Simulation summary

With DFT-r2SCAN, we obtain for MgHg$_{2}$BeZn$_{2}$S$_{6}$ (No. 8) a hole mass (harmonic mean over directions) of 0.505 m_e, a highest zone-centre vibration of the computed cell of 527.6 cm⁻¹ and an energy of mixing from MgHg2Zn3S6 and MgHg2Be3S6 in the Cm structure of 10.83 meV/atom. Calculations on KMgCuS2 (P2/c) (+1.5% shear strain between [001] and [010]) with DD-RSH-CAM yield a calculated smallest direct gap of 4.951 eV. Calculations on MgGe$_{2}$ (No. 166) with SevenNet-0 (machine-learned potential) yield a volume of 21 Å³ per atom. Calculations on BaRhZn$_{2}$ (No. 160) with SOGGA11 yield a density of states within about 0.2 eV of the Fermi level of 0.514 states/eV per atom and a mean Fermi velocity of 4.434 10⁵ m/s.